When the NV⁻ center with two Ge cap atoms in 3C-SiC containing 2.955% ¹³C and 0.5% ²⁹Si under (0, +0.6, 0)% strain is calculated with r²SCAN broken-symmetry total energies, the singlet–triplet gap (E<sub>S</sub> − E<sub>T</sub>) is 0.15 eV.